Computed values

OH-terminated amorphous SiO2 (4.1 OH nm⁻²), reaction O-[C3H9Si]* + Ir(MeCp)(chd) → O-Ir(chd)* + [C3H9Si]MeCp (Ir(MeCp)(chd) = (1,3-cyclohexadiene)(methylcyclopentadienyl)iridium) at a full inhibitor layer of (dimethylamino)trimethylsilane (bound by SiMe3(NMe2) + H* → SiC3H9* + C2H7N; 2.8 per nm²), less one molecule per cell,, 1.45 nm² supercell
functional: HSE06-D3(BJ)//r2SCAN+rVV10
remark: not checked against measurements; from a constrained structure, not a true saddle; one patch of a glass that a learned potential made; the slab has a lower form
ETS relative to the separated reactants: 2.87 eV
reaction barrier from the adsorbed state: 3.66 eV

TiN (100), bare, reaction [C2H5S]* + Mo(CO)6 → [C2H5S]Mo(CO)5* + CO at a full inhibitor layer of diethyl sulfide (bound by Et2S → C2H5S* + C2H5*; 2.2 per nm²), less one molecule per cell,, at a gas pressure of 10 Pa, in a 1.78 nm² simulation cell
functional: transition-state theory on optB88-vdW//r2SCAN+rVV10
remark: not checked against measurements; an unconfirmed saddle; with estimated vibrations
Arrhenius activation energy of the reaction from the adsorbed state at 250 °C: 1.08 eV
log10 k_fwd (k_fwd in s⁻¹, adsorbed reactant) at 250 °C: 2.7
common logarithm of the rate coefficient for the reverse process (per second) at 250 °C: 6.8
base-10 logarithm of the reactive sticking coefficient, 250 °C: -6.0